CrCaTeO6 (P-31c) was studied in DFT (r2SCAN), where its spacing between the uppermost valence band and the next one of like spin equals 0.00 eV.
Within r2SCAN+U+rVV10, VTl4Cl7 (C2/m) is found to have a spacing between the uppermost valence band and the next one of like spin of 0.14 eV.
Ba5O13P3 (P63/m) was studied in DFT (r2SCAN), where its spacing between the uppermost valence band and the next one of like spin equals 0.00 eV.
Within r2SCAN+U, VInF4 (C2/c) is found to have a spacing between the uppermost valence band and the next one of like spin of 0.82 eV.
Li2SrIrF8 (P-1) was studied in DFT (r2SCAN), where its spacing between the uppermost valence band and the next one of like spin equals 0.04 eV.
Within r2SCAN+U, NiAgF6 (P21/c) is found to have a spacing between the uppermost valence band and the next one of like spin of 0.53 eV.
Within r2SCAN+U, UErCa2O6 (R3) is found to have a spacing between the uppermost valence band and the next one of like spin of 1.37 eV and an energy offset to the valence-band maximum of the other spin channel of 1.27 eV.
CuAc4O7 (C2/m) was studied in DFT (r2SCAN), where its spacing between the uppermost valence band and the next one of like spin equals 0.70 eV.
Fe2Ba3O5Te (P4/mmm) was studied in DFT (r2SCAN), where its spacing between the uppermost valence band and the next one of like spin equals 0.00 eV.
KMnMo2O8 (P-1) was studied in r2SCAN+U, where its spacing between the uppermost valence band and the next one of like spin equals 0.96 eV.
Within DFT (r2SCAN), TlPuS2O8 (C2/m) is found to have a spacing between the uppermost valence band and the next one of like spin of 0.17 eV and an energy offset to the valence-band maximum of the other spin channel of 2.81 eV.
Na2CdFeCl6 (P1) was studied in r2SCAN+U, where its spacing between the uppermost valence band and the next one of like spin equals 0.46 eV.
ScFeF6 (R-3) was studied in r2SCAN+U, where its spacing between the uppermost valence band and the next one of like spin equals 0.00 eV.
Within DFT (r2SCAN), Rb2CrTe3O12 (R-3m) is found to have a spacing between the uppermost valence band and the next one of like spin of 0.22 eV.
Within DFT (r2SCAN), RuInBa2O6 (Fm-3m) is found to have a spacing between the uppermost valence band and the next one of like spin of 0.27 eV.
Cr2RhWO8 (Cmmm) was studied in r2SCAN+U, where its spacing between the uppermost valence band and the next one of like spin equals 0.27 eV.
SnMnSr2Se5 (Cmc21) was studied in r2SCAN+rVV10, where its spacing between the uppermost valence band and the next one of like spin equals 0.00 eV.
Within DFT (r2SCAN), CuNaK2F6 (Fm-3m) is found to have a spacing between the uppermost valence band and the next one of like spin of 0.00 eV.
Within r2SCAN+U, MnCd2CeO6 (P21/c) is found to have a spacing between the uppermost valence band and the next one of like spin of 0.08 eV.
Within r2SCAN+U, Pb2MnPuO6 (C2/m) is found to have a spacing between the uppermost valence band and the next one of like spin of 0.13 eV.
Within r2SCAN+U, Na2ZnCoF6 (P21/c) is found to have a spacing between the uppermost valence band and the next one of like spin of 0.00 eV.
MoK2I2Cl4 (C2/m) was studied in r2SCAN+U+rVV10, where its spacing between the uppermost valence band and the next one of like spin equals 0.04 eV.
Within DFT (r2SCAN), EuNaRb2F6 (I4/m) is found to have a spacing between the uppermost valence band and the next one of like spin of 0.19 eV and an energy offset to the valence-band maximum of the other spin channel of 2.07 eV.
Within r2SCAN+rVV10, CdCuCs2Cl6 (I4/mmm) is found to have a spacing between the uppermost valence band and the next one of like spin of 0.26 eV.